First-principles data

1. (11-20)-oriented Fe6Co surface (space group R-3), 10.5 Å slab: LDA (remark: doubtful: it includes the strain energy of another functional's geometry) surface energy σ 3.7 J/m2
2. TiCu9 (space group C2/m): MACE-MPA-0 (machine-learned potential) bulk modulus K 134 GPa
3. cubic DyH2: optB86b-vdW+U+SOC total magnetic moment per atom 1.7 μ_B/atom
4. In4Ga2PAs5 (space group C2), Sn incorporated on the In sublattice (Sn_In) (next to 3 As and 1 P), 1/12 substitution: r²SCAN a-axis length 5.936 Å, b-axis length 17.89 Å, unit cell dimension c 5.936 Å, average bond length at the dopant site (4 nearest neighbors) 2.622 Å, change in average atomic volume 0.968 %
5. (010)-oriented Fe2PtNi4 surface (space group Cm), 5.1 Å slab: r²SCAN surface energy σ 2.3 J/m2
6. chalcopyrite ZnSnN2, As incorporated on the N sublattice (As_N), 1/16 substitution: HSE06 calculated widest gap in the density of states around EF 0.473 eV, calculated gap between the highest occupied and lowest unoccupied levels 0.473 eV
7. Sc6MnAs2, (10-10)-oriented film, approximately 12 Å thick, indexed in the ordered unit cell, with Ti on the outermost Sc sites: HSE03 density of states within about 0.2 eV of the Fermi energy 0.382 states/eV per atom, spin polarisation in the vicinity of the Fermi level 7.82 %, maximum local spin moment 3.309 Bohr magnetons
8. ordered Hf0.6Ti0.4N (space group I4/mmm), Pb incorporated on the Hf sublattice (Pb_Hf) (site 2 of 2), 1/15 substitution: r²SCAN a-axis length 3.154 Å, unit cell dimension c 22.36 Å, average bond length at the dopant site (6 nearest neighbors) 2.419 Å, change in average atomic volume 2.129 %
9. (10-10)-oriented CaVGe3 surface (space group P6_3/mmc), 5.3 Å slab: HISS workfunction 4.1 eV
10. SiAsS (space group P-1), 2D sheet, 2 ML: HLE17 calculated direct gap Eg,dir 2.612 eV
11. HgZn4Se2Te3 (space group R3m): PBEsol average volume per atom 27 Å³/atom
12. Ba8ZnHg3O12 (space group P1): r²SCAN formation enthalpy -2.1 eV atom⁻¹